| Formula | Symmetry | observed | Functional | ω_TO(Γ) [1/cm] |
|---|---|---|---|---|
| rock-salt SnTe | Fm-3m | zone-centre TO phonon 3.2 meV (rock salt, 4 K) | MS2 | 29.2 |
| cubic LiI | Fm-3m | zone-centre TO phonon 144 cm⁻¹ (NaCl structure) | r2SCAN0 | 123 |